Calculated properties

formula & symmetry & system & theory & remark & result \\
\hline
TiC & Fm-3m & Cl migration by the interstitial mechanism, at rest Cl takes a site of C and pushes that atom out, under 1 bar each of HCl and H2, as if the solution stayed dilute and no compound formed & r²SCAN+rVV10 + harmonic transition-state theory on rescaled r²SCAN geometries and vibrations & not checked against measurements; the lowest interstitial has a host atom off its site, which may take a high barrier to reach; the small cell strains the saddle, raising its energy; a lower path may have been missed & log₁₀ of the permeability Φ (atoms m⁻¹ s⁻¹) at 100 °C -126.7; log₁₀ of the permeability Φ (atoms m⁻¹ s⁻¹) at 400 °C -62.0; log₁₀ of the permeability Φ (atoms m⁻¹ s⁻¹) at 800 °C -31.9 \\
TiAlN$_2$ & I4$_1$/amd, No. 141 & diffusion of interstitial Ar, resting configuration: Ar substituting for N, displaced N atom pushed off its site, maximum-diffusivity direction within the (001) plane, P_Ar = 1 bar, dilute solution assumed, no compound formed & r²SCAN+rVV10 + harmonic transition-state theory on rescaled r²SCAN geometries and vibrations & not checked against measurements; the small cell strains the interstitial, raising its energy; the small cell strains the saddle, raising its energy & log₁₀ of the permeability Φ (atoms m⁻¹ s⁻¹) at 100 °C -209.4; log₁₀ of the permeability Φ (atoms m⁻¹ s⁻¹) at 400 °C -109.4; log₁₀ of the permeability Φ (atoms m⁻¹ s⁻¹) at 800 °C -63.0 \\
iridium oxide & P4$_2$/mnm, No. 136 & diffusion of interstitial I, along [001], the fastest diffusion direction, p(HI) = p(H$_2$) = 1 bar, assuming a dilute solution and no compound formation & RPBE + harmonic transition-state theory on rescaled r²SCAN geometries and vibrations & not checked against measurements; the small cell strains the interstitial, raising its energy; in at least one functional the barrier is too small to resolve; reaching this path from the most stable site may cost more & log₁₀ of the permeability Φ (atoms m⁻¹ s⁻¹) at 100 °C -104.8; log₁₀ of the permeability Φ (atoms m⁻¹ s⁻¹) at 400 °C -50.9; log₁₀ of the permeability Φ (atoms m⁻¹ s⁻¹) at 800 °C -25.8 \\
Ti2AlN & P63/mmc & Cl migration by the interstitial mechanism, in the fastest direction, within the (001) plane, under 1 bar of Cl2, as if the solution stayed dilute and no compound formed & RPBE + harmonic transition-state theory on rescaled r²SCAN geometries and vibrations & not checked against measurements; one saddle of the network is mostly a move of host atoms, with an assumed prefactor & log₁₀ of the permeability Φ (atoms m⁻¹ s⁻¹) at 100 °C -32.7; log₁₀ of the permeability Φ (atoms m⁻¹ s⁻¹) at 400 °C -10.4; log₁₀ of the permeability Φ (atoms m⁻¹ s⁻¹) at 800 °C 0.0 \\
Ni$_2$Al$_3$ & P-3m1, No. 164 & diffusion of interstitial B, B on the Ni site with that Ni atom displaced, fastest direction, in the (001) plane, 1 bar each of B$_2$H$_6$ and H$_2$, dilute limit, no compound formation & PBEsol + harmonic transition-state theory on rescaled r²SCAN geometries and vibrations & not checked against measurements; the lowest interstitial has a host atom off its site, which may take a high barrier to reach; in the undisturbed crystal it would dissolve less, bind to vacancies more strongly and perhaps move faster; reaching this path from the most stable site may cost more & log₁₀ of the permeability Φ (atoms m⁻¹ s⁻¹) at 100 °C -2.5; log₁₀ of the permeability Φ (atoms m⁻¹ s⁻¹) at 400 °C 11.1 \\
IrAl & Pm-3m, No. 221 & diffusion of interstitial Br, exposed to Br$_2$ at 1 bar, extrapolated from infinite dilution, ignoring compound formation & PBEsol + harmonic transition-state theory on rescaled r²SCAN geometries and vibrations & not checked against measurements; the real crystal is probably full of vacancies, unlike this ideal one; the small cell strains the interstitial, raising its energy; the small cell strains the saddle, raising its energy & log₁₀ of the permeability Φ (atoms m⁻¹ s⁻¹) at 100 °C -133.7; log₁₀ of the permeability Φ (atoms m⁻¹ s⁻¹) at 400 °C -66.4; log₁₀ of the permeability Φ (atoms m⁻¹ s⁻¹) at 800 °C -35.2 \\
HfN & Fm-3m & Br migration by the interstitial mechanism, at rest Br takes a site of N and pushes that atom out, under 1 bar each of HBr and H2, as if the solution stayed dilute and no compound formed & r²SCAN+rVV10 + harmonic transition-state theory on rescaled r²SCAN geometries and vibrations & not checked against measurements; the small cell strains the interstitial, raising its energy; the small cell strains the saddle, raising its energy & log₁₀ of the permeability Φ (atoms m⁻¹ s⁻¹) at 100 °C -163.8; log₁₀ of the permeability Φ (atoms m⁻¹ s⁻¹) at 400 °C -83.4; log₁₀ of the permeability Φ (atoms m⁻¹ s⁻¹) at 800 °C -46.0 \\
Fe & Im-3m & Cl migration by the interstitial mechanism, ferromagnetic, under 1 bar each of HCl and H2, as if the solution stayed dilute and no compound formed & r²SCAN + harmonic transition-state theory on rescaled RPBE geometries and vibrations & not checked against measurements; the small cell strains the interstitial, raising its energy; the small cell strains the saddle, raising its energy; this functional tends to overestimate metals' moments & log₁₀ of the permeability Φ (atoms m⁻¹ s⁻¹) at 100 °C -52.8; log₁₀ of the permeability Φ (atoms m⁻¹ s⁻¹) at 400 °C -21.8; log₁₀ of the permeability Φ (atoms m⁻¹ s⁻¹) at 800 °C -7.2 \\
OsAl & Pm-3m, No. 221 & diffusion of interstitial P, exposed to P2 at 1 bar, extrapolated from infinite dilution, ignoring compound formation & r²SCAN + harmonic transition-state theory & not checked against measurements & log₁₀ of the permeability Φ (atoms m⁻¹ s⁻¹) at 100 °C -27.2; log₁₀ of the permeability Φ (atoms m⁻¹ s⁻¹) at 400 °C -7.2; log₁₀ of the permeability Φ (atoms m⁻¹ s⁻¹) at 800 °C 2.2 \\
ruthenium dioxide & P4$_2$/mnm, No. 136 & diffusion of interstitial N, resting configuration: N substitutes for O and expels it, in N$_2$ gas at 1 bar, ideal dilute solution without compound formation & RPBE + harmonic transition-state theory on rescaled r²SCAN geometries and vibrations & not checked against measurements; run without spin, though r2SCAN would give the crystal moments & log₁₀ of the permeability Φ (atoms m⁻¹ s⁻¹) at 100 °C -55.0; log₁₀ of the permeability Φ (atoms m⁻¹ s⁻¹) at 400 °C -22.3; log₁₀ of the permeability Φ (atoms m⁻¹ s⁻¹) at 800 °C -7.0 \\
iridium monosilicide & Pnma, No. 62 & diffusion of interstitial He, along [010] (fastest), He displacing Si from its site, under 1 bar of helium, dilute solution, no compound assumed & r²SCAN+rVV10 + harmonic transition-state theory on rescaled r²SCAN geometries and vibrations & not checked against measurements; the barrier within one plane is at rougher settings; one hop wasn't confirmed by a DFT saddle, so a barrier may be higher & log₁₀ of the permeability Φ (atoms m⁻¹ s⁻¹) at 100 °C -45.7; log₁₀ of the permeability Φ (atoms m⁻¹ s⁻¹) at 400 °C -18.1; log₁₀ of the permeability Φ (atoms m⁻¹ s⁻¹) at 800 °C -5.3 \\
tungsten & Pm-3n, No. 223 & diffusion of interstitial Cl, exposed to HCl and H$_2$ at 1 bar each, extrapolated from infinite dilution, ignoring compound formation & r²SCAN+rVV10 + harmonic transition-state theory on rescaled r²SCAN geometries and vibrations & not checked against measurements & log₁₀ of the permeability Φ (atoms m⁻¹ s⁻¹) at 100 °C -93.8; log₁₀ of the permeability Φ (atoms m⁻¹ s⁻¹) at 400 °C -44.3; log₁₀ of the permeability Φ (atoms m⁻¹ s⁻¹) at 800 °C -21.3 \\
Ti & P63/mmc & N migration by the interstitial mechanism, in the fastest direction, within the (001) plane, under 1 bar each of NH3 and H2, as if the solution stayed dilute and no compound formed & RPBE + harmonic transition-state theory on rescaled r²SCAN geometries and vibrations & the same calculation in r2SCAN missed its lab check on diffusivities; beyond the dilute limit, so only a formal value & log₁₀ of the permeability Φ (atoms m⁻¹ s⁻¹) at 100 °C 32.3; log₁₀ of the permeability Φ (atoms m⁻¹ s⁻¹) at 400 °C 28.8; log₁₀ of the permeability Φ (atoms m⁻¹ s⁻¹) at 800 °C 27.3 \\